We ran OFR2 on Mg$_{5}$CdPt$_{4}$Au$_{2}$ (I4/mmm) (under 5 GPa pressure) and found that its mean atomic volume is 15.6 Å3/atom. We ran r²SCAN on In$_{2}$AlGaS$_{4}$ (P1) and found that its mean atomic volume is 25.3 Å3/atom.